Calculated properties

With DFT (PBEsol), we obtain for the Zn<sub>C</sub> defect in 3C-carborundum (F-43m) (charge +1, 3 unpaired electrons) (remark: its small supercell probably lowers the symmetry; from a small supercell, whose images affect the defect strongly) an on-site IFC of Zn (isotropic) of 14.7 eV/Å². With DFT (PBEsol), we obtain for the Zn<sub>Si</sub> defect in zinc blende GeSi (ordered model, charge -2) an on-site IFC of Zn (isotropic) of 8.8 eV/Å². With HSE06 hybrid DFT, we obtain for the Zn<sub>In</sub> defect in wurtzite indium mononitride (charge -1) an on-site IFC of Zn (isotropic) of 7.9 eV/Å². Calculations on interstitial Zn in C (Fd-3m) (charge -1, 1 unpaired electron) with r2SCAN meta-GGA yield a Zn self-force constant along the softest principal axis of 33.2 eV/Å², a Zn self-force constant in the principal direction of intermediate stiffness of 38.1 eV/Å² and a maximum principal value of the onsite force-constant tensor Φ<sub>ii</sub> of the zinc atom of 52.4 eV/Å². Calculations on the Zn<sub>i</sub> defect in zinc blende gallium monophosphide (F-43m) (charge +2) with DFT (PBEsol) yield an on-site IFC of Zn (isotropic) of 5.6 eV/Å². Calculations on Zn on B's site in BN (F-43m) (charge -1) with DFT (PBEsol) yield an on-site IFC of Zn (isotropic) of 29.2 eV/Å². Calculations on the Zn<sub>i</sub> defect in alpha-germanium (neutral) with r2SCAN meta-GGA (remark: sensitive to a small gap between the defect's levels) yield an on-site IFC of Zn (isotropic) of 4.8 eV/Å². With DFT (PBEsol), we obtain for interstitial Zn in MgO (Fm-3m) (charge +2) an on-site IFC of Zn (isotropic) of 22.2 eV/Å². Calculations on the Zn<sub>Al</sub> defect in wurtzite aluminium nitride (P6<sub>3</sub>mc) (charge -1) with HSE06 hybrid DFT yield a Zn self-force constant along the softest principal axis of 11.6 eV/Å², a Zn self-force constant in the principal direction of intermediate stiffness of 12.4 eV/Å² and a maximum principal value of the onsite force-constant tensor Φ<sub>ii</sub> of the zinc atom of 12.4 eV/Å². Calculations on wurtzite ZnO (P63mc) with HSE06 hybrid DFT yield a Zn self-force constant along the softest principal axis of 10.6 eV/Å², a Zn self-force constant in the principal direction of intermediate stiffness of 11.4 eV/Å² and a maximum principal value of the onsite force-constant tensor Φ<sub>ii</sub> of the zinc atom of 11.4 eV/Å². With HSE06 hybrid DFT, we obtain for the Zn<sub>i</sub> defect in zinc blende gallium monoarsenide (charge +2) an on-site IFC of Zn (isotropic) of 5.0 eV/Å².